BaLa3As3S (P-6m2)
functional: DFT (PBEsol)
orientationally averaged effective hole mass (harmonic average): 0.354 m0

Al₂PAs (P3m1)
functional: GFN1-xTB (tight binding)
mean atomic volume: 21 Å³ per atom

FeCo₇ (Cmm2), +2% uniaxial strain along [010], other dimensions held
functional: DFT (PBE)
magnetic moment per atom: 1.7 Bohr magnetons per atom

SnS₂, 2D form
functional: PBE0@PBE
IP: 7.6 eV

Al₄TeSe₂S (P3m1), +1.6% uniaxial strain along [1-100], other dimensions held
functional: PBE+D3(BJ)
mean nearest-neighbor separation: 2.477 Å
distance from tellurium to the closest atom in its first coordination shell: 2.611 Å
longest Te bond length in the first coordination shell: 2.615 Å

ZnGa₂Te₄ (Fmm2)
functional: DFT (PBEsol)
remark: doubtful: it includes the strain energy of another functional's geometry
energy difference ΔE with respect to the I4̄ ordered configuration: 6.260 meV atom⁻¹

Ta₃VO₁₀ (Pm), at 9 GPa
functional: HSE06 hybrid DFT
calculated Eg: 2.6 eV

Au₂ClBr (P3m1)
functional: optB88-vdW
mean atomic volume: 26 Å³ per atom